Calculated properties

When interstitial Sc in diamond cubic Si (space group Fd-3m) (charge 0, spin 3/2, about Td symmetry, nucleus: Si with 4 Si at 2.35 to 2.36 Å, 8.06 Å from the atom with the most spin, mean of 24 alike) is calculated with r2SCAN on HSE06 geometries (remark: the ground state is unsure; sensitive to the k-mesh; the isotropic part lacks core polarization), the isotropic hyperfine constant a(²⁹Si) is -4.05 MHz and the axial spin-dipolar term b of the ²⁹Si A-tensor (A∥ = a_iso + 2b) is -0.07 MHz.

We ran r2SCAN on HSE06 geometries on B on Si's site next to interstitial H in alpha-quartz SiO2 (space group P3221) (charge +1, spin 1/2, about C1 symmetry, nucleus: Si with 4 O at 1.59 to 1.71 Å, 1.71 Å from the atom with the most spin) (remark: HSE06, which gave the structure, may spread the hole too far; the isotropic part lacks core polarization) and found that its isotropic hyperfine constant a(²⁹Si) is 21.1 MHz and its axial spin-dipolar term b of the ²⁹Si A-tensor (A∥ = a_iso + 2b) is -0.29 MHz.

We ran HSE06 on interstitial N in 3C-SiC (space group F-43m) (3C polytype, charge +2, spin 1/2, about C2v symmetry, nucleus: Si with 4 C at 1.84 to 1.89 Å, 2.65 Å from the atom with the most spin, mean of 2 alike) (remark: the isotropic part lacks core polarization) and found that its isotropic hyperfine constant a(²⁹Si) is -42.1 MHz and its axial spin-dipolar term b of the ²⁹Si A-tensor (A∥ = a_iso + 2b) is -14.2 MHz.

We ran HSE06 on the P_{Si}-H_{i} associate in β-silicon nitride (charge -1, spin 1/2, about C1 symmetry, nucleus: Si with 4 N at 1.72 to 1.74 Å, 2.59 Å from the atom with the most spin) (remark: this charge is never the stable one; the isotropic part lacks core polarization) and found that its isotropic hyperfine constant a(²⁹Si) is -15.4 MHz and its axial spin-dipolar term b of the ²⁹Si A-tensor (A∥ = a_iso + 2b) is -1.62 MHz.